Calculated properties

Calculations on the surface reaction CH3N(CH3)CH2CHN(CH3)CH3_ads → CH3N(CH3)CH2CH_ads + N(CH3)2_ads on CoSi2(111), Si termination with rev-vdW-DF2 (remark: this method missed its lab check) yield a reaction barrier measured from the adsorbed reactant of 0.61 eV.
Calculations on the surface reaction N2O_ads → NO_ads + N_ads on single-crystal Co(0001) with RPBE//rev-vdW-DF2 (remark: the reactant is unbound in this method, so this means little) yield a reaction barrier measured from the adsorbed reactant of 0.38 eV.
Calculations on the surface reaction CH3C(CH2)C(CH3)CHO_ads → CH3C(CH)C(CH3)CHO_ads + H_ads on single-crystal Ru(10-15) with RPBE//rev-vdW-DF2 yield a reaction barrier measured from the adsorbed reactant of 0.95 eV.
With optB88-vdW//rev-vdW-DF2, we obtain for the surface reaction MoO(CH2CHCH2)_ads → Mo(CH2CHCH2)_ads + O_ads on single-crystal Mo(110) (remark: the same calculation in rev-vdW-DF2 missed its lab check) a reaction barrier measured from the adsorbed reactant of 0.84 eV.
With optB88-vdW//rev-vdW-DF2, we obtain for the dissociation step *Rh(CH3)(CO)2 → *Rh(CO)2 + *CH3 on the (111) facet of Rh (remark: the same calculation in rev-vdW-DF2 missed its lab check) a reaction barrier measured from the adsorbed reactant of 0.30 eV.
Calculations on the reaction CH2OH* → CH2* + OH* on Si-terminated NiSi2(111) with r2SCAN+rVV10//rev-vdW-DF2 (remark: the same calculation in rev-vdW-DF2 missed its lab check) yield a reaction barrier measured from the adsorbed reactant of 0.90 eV.
With RPBE//rev-vdW-DF2, we obtain for cleavage of oxygen from surface-bound WOCl4, with WCl4 and O both staying adsorbed, on tetragonal WSi2(112) terminated by silicon (remark: the surface itself rearranges; a lower path, on which other bonds change too, may exist; a reactant or product has no intact minimum) a reaction barrier measured from the adsorbed reactant of 1.24 eV and an E_a,app (from the gas-phase reactant) of 0.41 eV.
Calculations on the reaction CNH2* → NH2* + C* on Al-terminated θ-CuAl2(001) with r2SCAN+rVV10//rev-vdW-DF2 (remark: the same calculation in rev-vdW-DF2 missed its lab check) yield a reaction barrier measured from the adsorbed reactant of 0.88 eV.
With RPBE//rev-vdW-DF2, we obtain for the reaction Mo((CH3)3CN)* → Mo* + (CH3)3CN* on Mo/N-terminated β-Mo2N(001) (remark: the program warned about an electronic state; the barrier may be too low, as DFT didn't follow the whole path) a reaction barrier measured from the adsorbed reactant of 0.93 eV.
With optB88-vdW//rev-vdW-DF2, we obtain for the cleavage of adsorbed CCCC into CCC* and C* at the CsCl-type RuSi(110) surface terminated by Ru and Si atoms (remark: the same calculation in rev-vdW-DF2 missed its lab check; the surface itself rearranges) a reaction barrier measured from the adsorbed reactant of 1.49 eV.
Calculations on MoO2I2* → MoOI2* + O* on the Si-terminated (10-11) surface of hexagonal MoSi2 with optB88-vdW//rev-vdW-DF2 (remark: the same calculation in rev-vdW-DF2 missed its lab check; it probably has a faster way to split) yield a reaction barrier measured from the adsorbed reactant of 0.64 eV and an E_a,app (from the gas-phase reactant) of -2.97 eV.
Calculations on the reaction CH3N* → CH2N* + H* on Si-terminated C49-TiSi2(021) (axes a < c < b) with RPBE//rev-vdW-DF2 yield a reaction barrier measured from the adsorbed reactant of 1.07 eV.
Calculations on cleavage of oxygen from surface-bound MoOBr3, with MoBr3 and O both staying adsorbed, on Mo3Si(110) terminated by silicon with RPBE//rev-vdW-DF2 yield a reaction barrier measured from the adsorbed reactant of 0.73 eV.
Calculations on the reaction Hf(N(CH3)2)(NH)* → Hf(N(CH3)2)N* + H* on Hf/N-terminated HfN(100) with rev-vdW-DF2 (remark: this method missed its lab check; the program warned about an electronic state; the barrier may be too low, as DFT didn't follow the whole path) yield a reaction barrier measured from the adsorbed reactant of 1.20 eV.
With r2SCAN+rVV10//rev-vdW-DF2, we obtain for the reaction CHNH* → CNH* + H* on Si-terminated IrSi(011) (axes b < a < c) (remark: the same calculation in rev-vdW-DF2 missed its lab check) a reaction barrier measured from the adsorbed reactant of 1.29 eV.
Calculations on the reaction PH* → H* + P* on Co/Si-terminated CoSi(100) with RPBE//rev-vdW-DF2 yield a reaction barrier measured from the adsorbed reactant of 0.02 eV.
With optB88-vdW//rev-vdW-DF2, we obtain for the surface reaction COOH_ads → CO2_ads + H_ads on single-crystal Ir(111) (remark: the same calculation in rev-vdW-DF2 missed its lab check) a reaction barrier measured from the adsorbed reactant of 1.03 eV.
With optB88-vdW//rev-vdW-DF2, we obtain for the reaction Al(CH3CH(CH2)CH3)2Cl* → Al(CH3CH(CH2)CH3)Cl* + CH3CH(CH2)CH3* on Al/Ni-terminated NiAl(110) (remark: the same calculation in rev-vdW-DF2 missed its lab check) a reaction barrier measured from the adsorbed reactant of 0.30 eV and an E_a,app (from the gas-phase reactant) of -1.36 eV.
Calculations on the reaction Ta(NH3)F* → Ta(NH2)(HF)* on N-terminated ε-TaN(10-11) with r2SCAN+rVV10//rev-vdW-DF2 (remark: the same calculation in rev-vdW-DF2 missed its lab check) yield a reaction barrier measured from the adsorbed reactant of 2.16 eV.
Calculations on the reaction CH3NHCH2C* → CH3NHCHC* + H* on Ni(111) with RPBE//rev-vdW-DF2 yield a reaction barrier measured from the adsorbed reactant of 0.84 eV.
Calculations on the SiI3CH3* → CH3* + SiI3* step on the Si-terminated PtSi(011) surface, indexed with b < a < c with optB88-vdW//rev-vdW-DF2 (remark: the same calculation in rev-vdW-DF2 missed its lab check; only an estimate, as no saddle converged; further bonds break past the saddle) yield a reaction barrier measured from the adsorbed reactant of 1.48 eV and an E_a,app (from the gas-phase reactant) of 0.65 eV.
With rev-vdW-DF2, we obtain for the reaction Rh(acac)(CO)2* → Rh(CH3C(O)CHC(CH2)O)(CO)2* + H* on Si-terminated MnP-type RhSi(011) (axes b < a < c) (acac: acetylacetonate) (remark: this method missed its lab check) a reaction barrier measured from the adsorbed reactant of 0.38 eV and an E_a,app (from the gas-phase reactant) of -2.54 eV.
Calculations on the reaction Zr(N(CH3)2)2(Cp)* → Zr(N(CH3)2)2* + (Cp)* on Si-terminated ZrSi2(021) (axes c < a < b) with RPBE//rev-vdW-DF2 (remark: the saddle has no imaginary mode on a rigid slab; the barrier may be far too high, as the path may not begin at the reactant's lowest pose; DFT didn't follow the whole path) yield a reaction barrier measured from the adsorbed reactant of 1.57 eV.
With rev-vdW-DF2, we obtain for the surface reaction CHCCC_ads → CHC_ads + C2_ads on Al3Ta(110), Al termination (remark: this method missed its lab check) a reaction barrier measured from the adsorbed reactant of 1.63 eV.